Fe2Pd6Cu (Fmmm, orthorhombic) by hybrid DFT (HSE06) → density of states within about 0.2 eV of the Fermi level 0.325 states/eV per atom, spin polarisation near the Fermi level -39.46 %, largest spin moment on one atom 3.760 μB
MgZn2SSe2 (Imm2, orthorhombic), (100) slab, slab thickness = 9.9 Å by PBEsol+D3(BJ) → calculated band gap 2.08 eV
PbTe2 (I4/mcm, tetragonal), (100) slab, slab thickness = 13.8 Å by MS1 → electron affinity 4.58 eV
Ba2Ca3Ag2 (C2/m), (110) surface, 12.6 Å film by HSE03 → calculated band gap 0.00 eV
CdCoC2O6 (R-3), neutral Cd-on-Co antisite, 40-atom cell, from the pure elements by DFT (r2SCAN) → formation energy -0.26 eV
BaMoF6, (11-20) surface slab, around 11 Å in thickness, indices relative to the ordered structure's axes, outermost F exchanged for H by hybrid DFT (HSE06) → magnetic moment 0.25 μB per atom
NbVF6 (Fm-3m, cubic), neutral interstitial fluorine, supercell size: 32 atoms by DFT (r2SCAN) (remark: not the ground state) → net spin moment of the cell 9 μB, largest spin moment on one atom 2.305 μB
La2SbSe (P4/mmm) by r²SCAN-L → density of states within about 0.4 eV of the Fermi level 0.471 states/eV per atom